Calculations on tetragonal ordered CaGe$_{0.5}$Si$_{0.5}$N$_2$ (I$\bar{4}$) with optB88-vdW yield a formation enthalpy of -1.28 eV/atom.
Calculations on tetragonal Nb1 Ti1 Zn2 (P4/mmm) with HSE06 hybrid DFT (remark: doubtful: it includes the strain energy of another functional's geometry) yield a formation enthalpy of -0.15 eV/atom.